{"formula": "cubic Y2O3", "sg": "Ia-3", "case": "Al on Y's site next to F on O's site, charge -1, on the Y site with 6 O at 2.25 to 2.33 Å", "xc": "r2SCAN meta-GGA", "Bader charge of one Y atom 3.6 Å from the defect center [e]": 2.21, "Bader charge of one Y atom 3.7 Å from the defect center [e]": 2.20, "average Bader charge of 2 O atoms 3.8 Å from the defect center [e]": -1.47, "Bader charge of one O atom 4.1 Å from the defect center [e]": -1.47, "Bader charge of one Y atom 4.1 Å from the defect center [e]": 2.11, "Bader charge of one Y atom 4.3 Å from the defect center [e]": 2.09}
{"formula": "monoclinic HfO2", "sg": "P21/c", "case": "S on O's site next to Y on Hf's site, charge +1, on the O site with 3 Hf at 2.04 to 2.14 Å, atom: Y with 6 O at 2.12 to 2.32 Å and 1 S at 2.71 Å, part of the defect", "xc": "r2SCAN meta-GGA", "ground-state partial charge on yttrium from Bader analysis [e]": 2.20}
{"formula": "tantalum heminitride (Ta2N)", "sg": "P-31m, no. 162", "case": "Y diffusion by exchange with a vacancy, substitutional on the Ta site, paired with V_Ta", "xc": "r2SCAN meta-GGA", "q_Bader(Y) at the transition state [e]": 1.50, "m_Y at the TS [μ_B]": 0, "V_rel (saddle point) [Å^3]": 6.3, "nearest yttrium-nitrogen distance at the transition state [Å]": 2.24}
{"formula": "hafnium(III) nitride (HfN)", "sg": "Fm-3m, no. 225", "case": "Y_Hf", "xc": "r2SCAN meta-GGA", "Y Bader charge [e]": 1.74, "Y site moment, m(Y) [μ_B]": 0, "relaxation volume [Å^3]": 4.7, "minimum Y-N distance [Å]": 2.34}
{"formula": "molybdenum hemicarbide (Mo2C)", "sg": "Pbcn, no. 60", "case": "Y diffusion by exchange with a vacancy, replacing molybdenum, paired with a molybdenum vacancy, with a < c < b", "xc": "r2SCAN meta-GGA", "q_Bader(Y) at the transition state [e]": 1.59, "m_Y at the TS [μ_B]": 0, "V_rel (saddle point) [Å^3]": 6.1, "nearest yttrium-carbon distance at the transition state [Å]": 2.27}
{"formula": "titanium monosilicide (TiSi)", "sg": "Pnma, no. 62", "case": "Y diffusion by exchange with a vacancy, substituting for Ti, with an Ti vacancy partner, cell setting b < c < a", "xc": "r2SCAN meta-GGA", "Bader charge of Y in the lowest-energy configuration [e]": 1.43, "magnetic moment of the yttrium atom in the minimum-energy configuration [μ_B]": 0, "relaxation volume in the lowest-energy state [Å^3]": 11.6, "shortest Y–Si interatomic distance in the most stable configuration [Å]": 2.66, "shortest Y–Ti interatomic distance in the most stable configuration [Å]": 3.22}
{"formula": "an extra Y atom in amorphous silicon oxycarbide with 9% C and no H", "case": "charge 0, mean over cells' lowest sites", "xc": "r2SCAN meta-GGA", "remark": "the glass is a bond-switching model", "q_Bader(Y) [e]": 2.01, "total magnetization [μ_B]": 1}